formula	space group	case	method	result
In2Cu	P4/mmm	-	r2SCAN	heat of formation 0.04 eV per atom
CrV7	P-4m2	-	HISS	average volume per atom 12.9 Å3/atom
ordered In0.25Ga0.75N	R3m	+2.25% shear deformation between [1-100] and [11-20]	SevenNet-0 (machine-learned potential)	lowest zone-center optical phonon frequency (negative if imaginary) 76.29 cm^-1
K3TeO4Cl	P-43m	-	MACE-MPA-0 (machine-learned potential)	heat of formation -1.67 eV per atom
ordered ZnS0.25Se0.25Te0.5	P3m1	-	Stillinger-Weber (force field)	average volume per atom 24.9 Å3/atom
InPd2Sr	P63/mmc	uniaxial ε_[11-20] = +1%, ε⊥ = 0	r2SCAN	lowest zone-center optical phonon frequency (negative if imaginary) 35.75 cm^-1
Pb3ZnSnTe5	R3m	-	r2SCAN	lowest zone-center optical phonon frequency (negative if imaginary) -39.44 cm^-1
Cd4Zn2SeTe5	P3m1	-	PBEsol	calculated minimum direct band gap 0.464 eV
Hg2MgSe3	P63mc	in the unit cell of MgCd2Se3	GW (G₀W₀@r²SCAN)	calculated minimum direct band gap 0.557 eV
Sn3ZrTe8	R-3m	-	r²SCAN+D3(BJ)	theoretical density 6.323 g/cm3; average nearest-neighbor distance 2.926 Å; a-axis length 8.303 Å; lattice parameter c 19.38 Å; average Te-site bond length (3 nearest neighbors) 2.955 Å
AlIn3AsBi3	Pmm2	-	PBEsol	near-Fermi-level density of states (DOS, window half-width ≈ 0.4 eV) 0.104 states/eV per atom; G_Hill 17.52 GPa; polycrystalline Young's modulus (Hill) 46.05 GPa; highest phonon frequency at q = 0 for the cell used in the calculation 284.8 cm^-1; enthalpy of mixing ΔH_mix from the Pmm2 end members Al4AsBi3 and In4AsBi3 4.114 meV per atom; Poisson's ratio (Voigt–Reuss–Hill average) 0.314
ordered In0.75Ga0.25Te0.5Se0.5	R3m	+1.5% shear deformation between [1-100] and [11-20]	MVS	calculated energy gap 0.89 eV
Al2In2Sc3Zr	I4mm	-	PET-MAD-S 1.6 (machine-learned potential)	speed of sound (shear waves, polycrystal) 2.946 km/s; θD^el 354.4 K
GaAl4Pt	P4/mmm	-	PET-OMat-S (machine-learned potential)	G_Hill 43.26 GPa; polycrystalline Young's modulus (Hill) 111.5 GPa; elastic constant C11 146.7 GPa; elastic constant C12 53.18 GPa; elastic constant C13 65.25 GPa; elastic constant C33 129.7 GPa
VIr2Zn	P4/mmm	-	r²SCAN+rVV10	near-Fermi-level density of states (DOS, window half-width ≈ 0.2 eV) 0.722 states/eV per atom; mean Fermi velocity ⟨vF⟩ 5.043 10⁵ m/s
ZrYSb2	R-3m	-	LDA (VWN)	near-Fermi-level density of states (DOS, window half-width ≈ 0.2 eV) 0.560 states/eV per atom; mean Fermi velocity ⟨vF⟩ 4.612 10⁵ m/s